DFT results

| Crystal | Symmetry | Method | Cell volume per atom [Å³/atom] |
|---|---|---|---|
| HfMnN2 | P2/c | r2SCAN meta-GGA | 11 |